1. Hf2ZrIrAu2Al3 (Amm2), (010) surface, 11.6 Å film: WC work function φ 3.73 eV
2. Mo1 Sb2 Y6 (P-62m, No. 189), (10-10) surface, film 14.0 angstroms in thickness: LDA density of states N(E) averaged over approximately E_F ± 0.2 eV 0.868 states/eV per atom
3. K1 O8 S2 V1 (R-3, No. 148), neutral vanadium interstitial, relative to the pure elements, supercell of 36 atoms: PBEsol ΔE_f 2.32 eV
4. As2 Cu1 Pd1 Sr2 (P-6m2, No. 187), neutral antisite As on the Cu sublattice, supercell of 24 atoms: PBEsol (remark: doubtful) density of states N(E) averaged over approximately E_F ± 0.4 eV 0.260 states/eV per atom
5. WMoSi3C5 (R3m), Ge substituting for C (next to 1 Mo and 3 Si), 1 in 20: HSE06 density of states N(E) averaged over approximately E_F ± 0.4 eV 0.285 states/eV per atom
6. Ba1 O6 Pt1 Ru1 (P312, No. 149), (11-20) surface, film 7.9 angstroms in thickness: MACE-MPA-0 (machine-learned potential) surface energy per unit area 0.70 J m-2
7. rock-salt InAs (Fm-3m), Ta substituting for In, 1 in 16: mBEEF (remark: doubtful: it includes the strain energy of another functional's geometry) substitutional energy -0.05 eV
8. S2 Sc2 Se1 (Immm, No. 71): GAM electron effective mass 0.53 m0
9. Ge5 La1 (Immm, No. 71), Al at the Ge position (10-fold site), substituted fraction x = 1/20: LDA density of states N(E) averaged over approximately E_F ± 0.4 eV 0.408 states/eV per atom
10. Cu1 Ga6 Pd5 (C2/m, No. 12), neutral Pd vacancy defect (site 2 of 3), supercell of 36 atoms: r2SCAN average nearest-neighbor outward relaxation at the defect site -0.108 Å, largest atomic shift in the host crystal 0.144 Å
11. Ca3 Ga3 Ge2 Mn1, film, in (10-10) orientation,, around 12 Å in thickness, indices relative to the ordered structure's axes: PBEsol+DMFT largest long-lived d-shell local moment in the paramagnetic state 3.222 μ_B, largest instantaneous d-shell magnetic moment 3.401 μ_B
12. Pd1 Pt2 Si2 (P4/mbm, No. 127): PET-OMat-S (machine-learned potential) Hill shear modulus 35.69 GPa, Hill Young's modulus E_H 100.6 GPa, C11 235.0 GPa, C12 156.8 GPa, C13 165.7 GPa, C33 215.4 GPa
13. Sc3CoIn3Ge2 (P-62m), (10-10) surface, 18.2 Å film: r2SCAN nearest-neighbor distance averaged over all atoms 2.706 Å, distance between the top and bottom atomic planes of the slab 16.61 Å, minimum nearest-neighbour distance 2.598 Å
14. In2 N1 Ti6 (P-3m1, No. 164), (10-10) surface, film 15.3 angstroms in thickness: r2SCAN+D3(BJ)-ATM work function φ 4.24 eV
15. C6 N6 Pt1 Rb2 (P-31m, No. 162): PBEsol compression modulus 15 GPa
16. N8 Ta1 Y3 Zr3 (R-3m, No. 166), neutral antisite Y on the Zr sublattice, supercell of 30 atoms: PBEsol density of states N(E) averaged over approximately E_F ± 0.4 eV 0.134 states/eV per atom